Zn2BeOTe2 in P63mc, no. 186; DFT (PBEsol); softest optical mode frequency at q = 0 (negative if unstable): -64.29 cm⁻¹
ScSbSe in I4/mmm, no. 139; DFT (r2SCAN); softest optical mode frequency at q = 0 (negative if unstable): -64.04 cm⁻¹